First-principles data

| Formula | Symmetry | Case | Method | Remark | Result | measured |
|---|---|---|---|---|---|---|
| MnNiAl2 | I4/mmm | (103) surface | r2SCAN | - | work function 3.88 eV | - |
| BaIn4Se7 | Pmn2_1, orthorhombic | - | r2SCAN+rVV10 | - | D_calc 5.36 g/cm³; decomposition energy (negative if stable) 34 meV per atom; crystal binding energy relative to isolated atoms 3.62 eV/atom | - |
| V2O3 | Ibca | (111) surface, on: cation | r2SCAN+U | with the H2O split | H2O adsorption energy (ΔE_ads) at a cationic metal or metalloid center -1.19 eV; relative energy of adsorption ΔEad(CO) − ΔEad(H2O) at a surface metal or metalloid ion 0.46 eV | - |
| C49 hafnium disilicide | Cmcm, orthorhombic | nonmagnetic calculation | r2SCAN | - | heat of formation -0.56 eV/atom | - |
| Co(H2PO2)Cl·H2O | Pbca | - | r2SCAN | - | D_calc 2.55 g/cm³; decomposition energy (negative if stable) 72 meV per atom; crystal binding energy relative to isolated atoms 3.83 eV/atom | - |
| Pr3CuSi2 | Pnma | (101) surface | RPBE | on (101), next to Cu and Pr | dissociative chemisorption energy of N2 with fragments on neighbouring sites at the RPBE level -2.81 eV | - |
| B2N4Nd3 | Immm, orthorhombic | - | PBEsol | - | V/N 13.1 A^3/atom | - |
| AlHo3N | Pm-3m, cubic | (310) surface | r2SCAN | - | surface energy σ 1.52 J/m^2 | - |
| Fe2Si (diiron silicide) | P-3m1, trigonal | - | r2SCAN | - | mean formation energy of a set of vacancies 1.08 eV | - |
| AsScSe | Pnma, orthorhombic | - | r2SCAN | - | D_calc 5.56 g/cm³; decomposition energy (negative if stable) 87 meV per atom; crystal binding energy relative to isolated atoms 4.50 eV/atom | - |
| Ni5Pt4 | I4/mmm | - | r2SCAN+rVV10 | - | D_calc 15.58 g/cm³; decomposition energy (negative if stable) 24 meV per atom; crystal binding energy relative to isolated atoms 5.50 eV/atom; total density of states (TDOS) at EF 1.19 per eV per atom | - |
| Fe3GeNi12 | Im-3m, cubic | - | r2SCAN | - | rigidity modulus 101 GPa; elastic modulus 260 GPa | - |
| wurtzite InSb | P63mc | start: HSE06 | GW (G0W0 from HSE06) | - | calculated electronic band gap 0.39 eV | InSb (cubic, F-43m): band gap = 0.18 eV (300 K) |
| Heusler AlHfNi2 | Fm-3m, cubic | (110) surface | r2SCAN | - | F adsorption energy (r2SCAN) -2.167 eV | - |
| MgTe2Zn | P-4m2, tetragonal | - | r2SCAN | - | rigidity modulus 18 GPa; elastic modulus 47 GPa | - |
| MgCd3S4 | P-43m | (110) surface | r2SCAN+rVV10 | - | surface energy σ 0.63 J/m^2 | - |
| Sc2Tc | I4/mmm, tetragonal | - | PBEsol | - | heat of formation -0.18 eV/atom | - |
| Ag40Au15Hg | P1 | - | r2SCAN | - | B0 113 GPa | - |
| Cd5S4Te | I-4m2, tetragonal | - | HSE06 | - | calculated min. direct gap 1.40 eV; calculated E_gap with SO coupling 1.18 eV | CdS0.8Te0.2 (alloy, wurtzite, P63mc): optical gap = 2.0 eV (film, direct allowed transition, optical transmission) |
| Ti2CN | R-3m | (10-14) surface | r2SCAN | - | work function 3.41 eV | - |
| IrO4Y | P2_1/c, monoclinic | - | r2SCAN | - | heat of formation -1.98 eV/atom | - |
| Y5Nb2O12 | P-1 | (1-20) surface | r2SCAN | - | surface energy σ 1.14 J/m^2 | - |
| L12 yttrium trialuminide | Pm-3m, cubic | - | r2SCAN | - | D_calc 3.69 g/cm³; decomposition energy (negative if stable) 29 meV per atom; crystal binding energy relative to isolated atoms 4.16 eV/atom; total density of states (TDOS) at EF 0.27 per eV per atom | YAl3 (hexagonal, high-temperature): density = 3.6 g/cm³ |
| O10Sn3Ti2 | Cmm2, orthorhombic | - | HSE06 | - | calculated min. direct gap 3.59 eV; calculated E_gap with SO coupling 3.59 eV | - |